Calculations on Si segregated at the Σ5 (210)[001] symmetric tilt grain boundary in fcc Rh (solute on the most highly compressed Rh site, 0.81 nm² of boundary per solute atom) with r2SCAN (remark: this method missed its lab check) yield a segregation energy from a substitutional site in bulk Rh (negative if bound) of -0.16 eV.